Task: estimate the r²SCAN result for NbSb3O8 (space group Pc).
Answer: O a-axis RMS displacement at 298 K 0.093 angstrom, u_rms(O) along b at 298 K 0.081 angstrom and √⟨u_c²⟩ of O at 298 K 0.087 angstrom

Q: What does r²SCAN with spin–orbit coupling give for mobile electrons in Ag2SrBaS2F2 (space group P4mm)?
A: The maximum S²σ/τ at room temperature is 2.5 ×10¹⁰ W/(m K² s), the maximum S²σ/τ at 600 K is 6.7 ×10¹⁰ W/(m K² s) and the maximum S²σ/τ at 900 K is 11 ×10¹⁰ W/(m K² s).

Task: estimate the r²SCAN+U result for SrNi2V2O8 (space group I41cd) (at 300 K).
Answer: third-order force as a percentage of the second-order force for classical thermal displacements 15, four-phonon percentage of the total scattering rate of heat-carrying phonons 9 and percentage contribution of tunneling to thermal conductivity 31

Q: What does r²SCAN+U give for gallium titanium fluoride (GaTiF6) (space group P-1)?
A: The ω_max is 683 cm-1, the highest LO phonon frequency at Γ is 683 cm-1, the phonon band center is 301 cm-1, the Debye temperature from the first moment of the phonon density of states is 577 K, the largest phonon band gap is 29 cm-1 and the zero-point energy (ZPE) is 55.9 meV atom⁻¹.